Computed values

Crystal  Space group  Case  lab value  Method  Remark  Result
TaCoNi  #107  -  -  PBEsol  -  density of states within about 0.2 eV of the Fermi energy 0.886 states/eV per atom; Fermi velocity averaged over the Fermi surface 2.117 10⁵ m/s; spin polarization around the Fermi energy -21.98 %; Voigt–Reuss–Hill shear modulus 56.36 GPa; modulus of elasticity (Hill average) 156.6 GPa; C11 272.2 GPa
In3GaTe2Se2  #6  -  -  r2SCAN+D3(BJ)  -  electron band mass 0.14 m_0
YMnFeSi2  #119  -  -  PBEsol  without LO-TO splitting  highest phonon wavenumber at q = 0 (without LO–TO splitting) 419 cm⁻¹
HfCuGeSi  #129  neutral Hf self-interstitial (Hf(i)), supercell size: 32 atoms  -  HSE06  -  density of states within about 0.4 eV of the Fermi energy 0.199 states/eV per atom
InAl3N2P2  P3m1  (11-20) surface, 5.3 Å film  -  HSEsol  -  theoretical E_g 1.66 eV
UOs2Si2  #69  As substitutional on Si (As(Si)), 1/16 substitution  -  PBEsol  -  energy of substitution 0.79 eV
sphalerite-type cadmium(II) selenide(110) slab  -  10.8 Å thin film  CdSe (wurtzite, P63mc): electron affinity = 4.95 eV (300 K)  PBE0@PBE  -  electron affinity 3.93 eV
titanium monoaluminide (TiAl)  #166  -  -  HSE06  -  density of states within about 0.2 eV of the Fermi energy 0.750 states/eV per atom; Fermi velocity averaged over the Fermi surface 4.073 10⁵ m/s
ZrNbGa  #139  -  -  PBEsol  -  density of states within about 0.4 eV of the Fermi energy 0.773 states/eV per atom
lead metastannate (PbSnO3)  #167  (11-20)-oriented surface, 11.6 Å thin film  -  PBEsol  -  surface formation energy 1.10 J/m2
Pd4Cu3In2(001) slab  #12  15.9 Å thin film  -  HSE06  -  theoretical E_g 0.00 eV
Ge7C  #215  neutral Ge vacancy (V(Ge)) (next to 1 C), supercell size: 32 atoms  -  optB88-vdW  -  density of states within about 0.4 eV of the Fermi energy 0.255 states/eV per atom